Computed values

According to r²SCAN, Ca2CdZnZr2Ti2O12 (P42) has a misfit strain for the best symmetry-preserving match to Si(001) of 0.5 %, a minimum coincidence cell area A_min on Si(001) (misfit ≤ 2%) of 59 Å², a misfit strain for the best simple symmetry-preserving match to Si(001) of 0.5 % and an epitaxial strain on Si(001) (best simple match) of 0.5 %.
According to r²SCAN, trigonal titanium carbide Ti9C4 (P31m) (remark: the magnetic order is undecided) has a magnetic moment of 0.00 μB/atom.
According to r²SCAN, Fe8Co7B2 (P4/mbm) has a volume of 10.8 Å^3/atom.
At the r²SCAN level, In3ZrSn3O12 (R3) shows a shear modulus of elasticity of 54 GPa and a Young's modulus of elasticity of 147 GPa.
According to r²SCAN, orthorhombic potassium yttrium nickel carbide KY2NiC5 (Pmn21) (remark: the crystal is unstable) has an energy released on reaction with solid magnesium of 0.14 eV per Mg atom.
According to r²SCAN, amorphous ZrO2 with a ReTi metal gate (remark: a learned potential made the glass; this method failed a lab check: effective work function on HfO₂) has an effective work function (EWF) of 3.84 eV.
At the r²SCAN level, tetragonal Er-Pt-Ga compound ErPt6Ga (P4/mmm) (remark: 4f levels left out) shows a theoretical band-gap energy of 0.00 eV.
According to r²SCAN, orthorhombic Y-Hf-Zr-Al compound YHfZr7Al3 (Cmmm) (partner: MgO(001)) has a work of adhesion to MgO(001) (r2SCAN) of 1.75 J m⁻².
According to r²SCAN+rVV10, the Ti5Si3(0001)/hexagonal BN(0001) interface has a shortest nearest-neighbour distance across the interface of 2.52 Å and a potential step due to the interface dipole of 0.608 eV.
According to r²SCAN, tetragonal BeGa5SiBAs8 (P-42m) has a formation energy of -0.31 eV atom⁻¹.
At the r²SCAN+rVV10 level, hexagonal Hf-Cu-Sn compound Hf5CuSn3 (P63/mcm) shows a K_0 of 131 GPa.
At the DD-r²SCANH with spin-orbit coupling level, trigonal CuBeAlSi2S7 (P31) shows a theoretical band-gap energy of 3.59 eV.
According to r²SCAN, ErZrIr6 (P4/mmm) has a formation energy of -0.68 eV atom⁻¹.
At the r²SCAN+rVV10 with HSE06 band edges level, BaF2(110)/cubic CdS(110) shows a valence-band offset (BaF2 minus CdS) of -3.54 eV and a conduction-band offset (BaF2 minus CdS) of 3.18 eV.
According to r²SCAN+rVV10, monolayer PtSe2 on IrO2(110) has an unrelaxed separation energy per unit area of 1.08 J m⁻², an equilibrium interlayer distance d_eq of 1.61 Å, a WF of the contact of 6.05 eV and a VL shift on addition of the two-dimensional layer of -1.19 eV.
At the r²SCAN level, TiVC2 (R-3m) shows a formation energy of -0.77 eV atom⁻¹.